First-principles data

crystal	space group	system	method	remark	result
Q³ α-cristobalite SiO2(101) surface (4.9 SiOH nm⁻²)	-	band of the antisymmetric Si-O stretch of O bonded to two Si (one mode per cell) at the reacting site before the step O-SiMe3* + SiH(NMe2)3 → O-SiH(NMe2)2* + SiMe3(NMe2) (earlier: SiMe3(NMe2) binds at O-H and loses NMe2 as HNMe2), 1.6 nm² per periodic cell	PBEsol	not checked against measurements; rough, from few k-points	infrared intensity (per cell, summed over both in-plane directions) 14 km/mol
Au	Fm-3m	substitutional Rh on the Au site at the 1/2⟨110⟩ 60° dislocation, dislocation with b = 1/2⟨110⟩ lying along ⟨110⟩ in the (111) slip plane, defect–image distance 8.7 Å along the line	PBEsol	the same calculation in r2SCAN missed its lab check in other metals	binding energy to the dislocation (positive if they attract) 0.03 eV
adsorbed PtF on Pt(111)	-	-	rev-vdW-DF2	-	net Bader charge on the adsorbate -0.15 e; work function change on adsorption (one adsorbate per 1.29 nm²) 0.47 eV; highest harmonic wavenumber of the adsorbate 581 cm-1
CoCp2 adsorbed on a free monolayer of WS2	-	undissociated, 0.72 molecules/nm²	r2SCAN+rVV10	the gap nearly closes, so it's sensitive to the cell and method	shortest nonbonded distance from adsorbate C to surface S 3.32 Å; largest change in Co-C bond length on adsorption -0.033 Å; largest change in C-C bond length on adsorption -0.011 Å
P_Si substitution at a Si dangling bond backed by two C and one N, near the interface of nitridated SiO$_{2}$ on 4H-SiC(11$\bar{2}$0)	-	0.7 Å into the 4H-SiC from interface 2	HISS	one site in one model; the same calculation in HSE06 missed its lab check	transition level above valence band of 4H-SiC (+1/0) 0.89 eV
AlN(0001) with 75% F coverage relative to the top-layer Al sites	-	C atom (bonded to 3 H, and to Al of the surface) of intact adsorbed InMe3, at a coverage of 1.00/nm²	r2SCAN ΔSCF on r2SCAN+rVV10 geometries	not checked against measurements; the slab has an unscreened polarization field; partly dissociated, with a bond stretched by over 18%; at best metastable, as a reacted form is lower; a bond of the surface opens	core-level C 1s binding-energy shift (relative to C bonded to 3 H and In in gaseous InMe3) 0.04 eV; initial-state part of the C 1s shift (relative to C bonded to 3 H and In in gaseous InMe3) 1.14 eV; final-state (screening) part of the C 1s shift (relative to C bonded to 3 H and In in gaseous InMe3) -1.10 eV
amorphous SiO2 capacitor with TiN(001) electrodes and 1.7 excess O atoms per nm²	-	O atom (bonded to 1 Si at 1.61 Å and 1 Ti at 1.89 Å with an angle of 116°; 4.2 Å from the defect's centre; 1.9 Å into the amorphous SiO2 from the electrode's outer plane) at La on Si's site (2.9 Å into the amorphous SiO2 from the electrode's outer plane) in a stack	PBEsol ΔSCF on r2SCAN geometries	atoms' shifts narrowly missed their lab check; one small model of the interface; atoms move off their sites; the oxide's binding energies are probably too high	core-level O 1s binding energy (from the Fermi level, calibrated to one measured line) 530.18 eV
zinc-blende CdTe	-	interstitial F atom, lowest-energy structure on the migration pathway	HSE06	not checked against measurements	isotropic principal value of the elastic dipole (positive if it expands the crystal) (charge -1, Fermi level at the valence band top) -0.3 eV
a free-standing (010) film of 6 cation layers cut from polar orthorhombic (Pca21) ZrO2	-	polar axis c, with 4 H2O taken up on each face per 27 Å² cell	HSE06 on r2SCAN+rVV10 geometries	not checked against measurements; some molecules are loosely bound and turn easily; sensitive to the arrangement of H; the k-mesh can miss a band edge	electron affinity (from the bulk band edge, mean of both faces) 3.17 eV
transition-state structure of the silylation Mo(N(CH3)2)4 + SiH2Cl2 = Mo(N(CH3)2)3(SiHCl2) + HN(CH3)2 in the gas phase	-	step 1 of the 2-step singlet mechanism	ωB97X-D3(BJ)	-	Mo-N distance (bond that the reaction breaks) 2.05 Å; Mo-N Mayer bond order (bond that the reaction breaks) 0.64; H-Si distance (bond that the reaction breaks) 1.92 Å; H-Si Mayer bond order (bond that the reaction breaks) 0.75; Mo-Si distance (bond that the reaction forms) 4.40 Å; Mo-Si Mayer bond order (bond that the reaction forms) 0.03
the reaction N2H4* → NH2NH* + H* on Ir(111) precovered with 3.1 acac per nm²	-	1.61 nm² cell, acac: acetylacetonate	harmonic transition-state theory on r2SCAN+rVV10//rev-vdW-DF2	the same calculation in rev-vdW-DF2 missed its lab check on clean surfaces' barriers; the layer has a lower arrangement that the search missed; the barrier may be too high, as the path starts above the reactants' lowest state; the search may have missed a lower arrangement of the layer; any barrier to entering the layer is left out	log10 of the reaction probability per collision from the gas (300 °C, if the layer doesn't block it) 0.0
amorphous Ga2O3 (a-Ga2O3)	-	Ga atom (bonded to 5 O; 2.94 Å from the defect) at an O vacancy with one H 2.9 Å away (charge -1; as H on metal; the missing O was bonded to 3 Ga; the metals nearest to the vacant site are Ga at 1.3 Å, Ga at 1.6 Å, Ga at 2.6 Å, Ga at 3.5 Å and Ga at 3.5 Å)	LAK on r2SCAN geometries	such values missed their lab check; a learned potential made the glass; metals trap two of the electrons	quadrupole coupling C_Q of ⁷¹Ga -12.7 MHz
otherwise H-saturated Si(110) surface	-	band of the bend of SiH bonded to three Si (4 modes per cell) at the reacting site after the step SiHCl3(g) → SiHCl2* + Cl* (at two bonded surface atoms (bare Ge and bare Ge)), 1.3 nm² per periodic cell	r2SCAN+rVV10	not checked against measurements; the product may have lower forms	infrared intensity (per cell, field normal to the surface) 2.9 km/mol
aqueous conversion of [Y(C2H4NO2)2(H2O)4]⁺ (dodecahedral, singlet, ligand bound by 2 amine N and 2 carboxyl O) to [Y(C2H4NO2)(C2H5NO2)(OH)(H2O)4]⁺ (square antiprismatic, singlet, ligand bound by 1 amine N and 2 carboxyl O, protonated at amine N)	-	balanced by liquid water; ligand, in any protonation state: glycinate	ωB97M-V/SMD//B3LYP-D4 with no outer waters	not checked against measurements	standard Gibbs energy change at 25 °C 18.9 kJ/mol
oxygen vacancy near the a-La2O3/a-SiO2 interface	-	4.0 Å into a-La2O3 from interface 2, 4 La neighbors (EF = E_VBM of a-La2O3, μ set by O2 molecules)	r2SCAN	one site in one model; the defect moves or rebonds away from this site; not converged with the cell's size; a lower structure may be missing; not checked against measurements	formation energy (charge +2) 1.02 eV
InGaZnO4	P2/m	interstitial F atom complexed with substitutional W on the In site, Ga and Zn ordered in rows, charge +1, spin 1/2, on the In site with 6 O at a mean 2.19 Å, about Cs symmetry, nucleus: Zn with 4 O at 1.96 to 2.05 Å, 3.52 Å from the atom with the most spin, mean of 2 alike	PBEsol on HSE06 geometries	sensitive to the k-mesh; the isotropic part lacks core polarization	isotropic ⁶⁷Zn hyperfine coupling a 0.77 MHz; axial ⁶⁷Zn hyperfine coupling b (A∥ = a + 2b) 0.12 MHz